First-principles data

r²SCAN predicts that K2HgSiTe4 (space group #121) has an a-axis lattice constant of 8.617 angstrom and a lattice constant c of 7.272 angstrom.
PBEsol gives LaSeO3F (space group #2) a harmonic average of the effective mass of holes over crystal directions of 1.976 m₀, a Hill shear modulus of 14.47 GPa, a VRH-averaged elastic modulus E of 38.54 GPa, a ν_H of 0.331 and a polycrystalline P-wave velocity of 3.729 km s⁻¹.